First-principles data

- a-InGaZnO4 (cooling rate 3 K/ps), O atom (bonded to 1 Ga and 2 Zn; 2.89 Å from the defect) at interstitial H (charge +1; as a hydroxyl; nearest metals Ga at 2.5 Å, Zn at 2.7 Å, Zn at 2.7 Å, In at 2.8 Å and Zn at 2.8 Å): r²SCAN (remark: such values missed their lab check; a learned potential made the glass) electric quadrupole coupling constant C_Q of the O-17 nucleus 5.69 MHz, asymmetry parameter of the nuclear quadrupole interaction 0.24
- uncovered (0001) face of ruthenium, C atom (bonded to 2 H and 2 C) of intact adsorbed Si(nPr)Cl3, coverage 0.99 per nm²: r2SCAN on r2SCAN+rVV10 geometries (remark: at best metastable, as a reacted form is lower) Bader charge on C in the ground state 0.05 e, final-state partial charge on C from Bader analysis, including the charge of the core hole -1.06 e, increase in the adsorbate's Bader electron population with the core hole (an overestimate of the charge transfer) 0.39
- amorphous In-Ga-Zn oxide (In:Ga:Zn = 4:2:3), O atom (bonded to 1 In and 2 Zn; 3.53 Å from the defect) at interstitial H (charge +1; as a hydroxyl; nearest metals In at 2.6 Å, In at 2.6 Å, In at 2.7 Å, Ga at 2.8 Å and In at 3.0 Å): r²SCAN (remark: not checked against measurements; a learned potential made the glass; without the cell's charged background, about 0.2 eV higher per unit of positive charge; with the core hole its sign may differ) initial-state chemical shift of the O 1s binding energy from its mean in the defect-free film 0.00 eV, ΔEB(O 1s, initial state) with respect to the same site in the defect-free cell 0.19 eV
- a-In–Ga–Zn–O with cation ratio In:Ga:Zn = 2:3:1, In atom (neighbours O at 2.14, 2.20, 2.23 and 2.39 Å; nearest metal Zn at 3.21 Å; 1.85 Å from the defect) with the most spin in its sphere at an O vacancy (charge +1; the missing O was bonded to 1 In, 1 Ga and 1 Zn; nearest metals In at 1.9 Å, Zn at 2.3 Å, Ga at 2.6 Å, In at 3.0 Å and In at 3.2 Å): HSE06 on r2SCAN geometries (remark: not checked against measurements; a learned potential made the glass; this method's Ga and In couplings were 30 to 70% too small in two measured radicals; the isotropic part lacks core polarization; this form is never the stable one in HSE06) a_iso(¹¹⁵In) 7023 MHz, ¹¹⁵In hyperfine interaction along the principal axis of weakest coupling 6923 MHz, intermediate-magnitude principal value of the ¹¹⁵In hyperfine tensor 6926 MHz, largest-magnitude eigenvalue of the In-115 hyperfine matrix 7220 MHz